MgZn2-type DyTc₂ by r²SCAN → minimum Tc–Tc interatomic distance 2.60 Å, dNN(Dy–Tc) 3.14 Å
CsLiFe₂Cl₆ (P1) by r²SCAN+U+rVV10 → dNN(Fe–Cl) 2.28 Å, dNN(Li–Cl) 2.32 Å, dNN(Cs–Cl) 3.41 Å
Ba6AsP3 (R3) by r²SCAN+rVV10 → dNN(Ba–P) 3.17 Å, dNN(Ba–As) 3.23 Å
Cs₃GeCl₆ (P2₁/c) by r²SCAN+rVV10 → dNN(Ge–Cl) 2.46 Å, dNN(Cs–Cl) 3.28 Å
BaCePb (P4/nmm) by r²SCAN → dNN(Ce–Pb) 3.40 Å, dNN(Ba–Pb) 3.69 Å
Ca₂Zn₂Ge (C2/m) by r²SCAN → minimum Zn–Zn interatomic distance 2.55 Å, dNN(Zn–Ge) 2.56 Å, dNN(Ca–Zn) 3.02 Å
VRh2Cu (Pmmn) by r²SCAN → dNN(Rh–Cu) 2.56 Å, dNN(V–Rh) 2.56 Å
GaSnO2F (P4mm) by r²SCAN → dNN(Ga–F) 1.82 Å, dNN(Ga–O) 1.96 Å, dNN(Sn–O) 2.27 Å
CuZnAl (Pnma) by r²SCAN → dNN(Cu–Zn) 2.47 Å, dNN(Cu–Al) 2.48 Å
Ca₂RhGa₃ (P6₃/mmc) by r²SCAN → minimum Ga–Ga interatomic distance 2.66 Å, dNN(Rh–Ga) 2.67 Å, dNN(Ca–Ga) 3.11 Å
Y₄PSe₃ (Cmmm) by r²SCAN → dNN(Y–P) 2.73 Å, dNN(Y–Se) 2.88 Å
Rb2AgBr3Cl (Amm2) by r²SCAN+rVV10 → dNN(Ag–Cl) 2.46 Å, dNN(Ag–Br) 2.56 Å, dNN(Rb–Cl) 3.32 Å
Mg(BC₄N₄)₂·6H₂O (P1̄) by r²SCAN+rVV10 → dNN(O–H) 0.96 Å, dNN(C–N) 1.15 Å, dNN(B–C) 1.58 Å, dNN(Mg–O) 2.03 Å
Ca2MnPd9 (P4/mmm) by r²SCAN → dNN(Mn–Pd) 2.73 Å, minimum Pd–Pd interatomic distance 2.73 Å, dNN(Ca–Pd) 2.85 Å
Au₂TiGa (Fm3̄m) by r²SCAN → dNN(Au–Ga) 2.78 Å, dNN(Au–Ti) 2.78 Å
SrPbHg₂F₈ (I4̄m2) by r²SCAN → dNN(Hg–F) 2.43 Å, dNN(Sr–F) 2.49 Å, dNN(Pb–F) 2.52 Å
Li₃MnV(P₂O₇)₂ (P1) by r²SCAN+U → dNN(P–O) 1.50 Å, dNN(Li–O) 1.91 Å, dNN(V–O) 1.97 Å, dNN(Mn–O) 2.06 Å
K2Pa2USe6 (C2/m) by r²SCAN+rVV10 → dNN(Pa–Se) 2.90 Å, dNN(U–Se) 2.95 Å, dNN(K–Se) 3.28 Å
TiMnPt₆ (P6₃/mmc) by r²SCAN → minimum Pt–Pt interatomic distance 2.75 Å, dNN(Mn–Pt) 2.77 Å, dNN(Ti–Pt) 2.77 Å
La₃MgPd₂ (P4/mmm) by r²SCAN → dNN(La–Pd) 3.12 Å, dNN(La–Mg) 3.51 Å
Ba2AmIrO6 (Fm-3m) by r²SCAN → dNN(Ir–O) 1.99 Å, dNN(Am–O) 2.22 Å, dNN(Ba–O) 2.98 Å
LaIr4Si2 (P42/mnm) by r²SCAN → dNN(Ir–Si) 2.49 Å, dNN(La–Si) 2.96 Å
Y2PdCu2 (C2/m) by r²SCAN → minimum Cu–Cu interatomic distance 2.48 Å, dNN(Pd–Cu) 2.53 Å, dNN(Y–Pd) 2.90 Å, dNN(Y–Cu) 2.91 Å
VWMnCo₉ (R3m) by r²SCAN → minimum Co–Co interatomic distance 2.44 Å, dNN(V–Co) 2.49 Å, dNN(W–Co) 2.51 Å, dNN(Mn–Co) 2.52 Å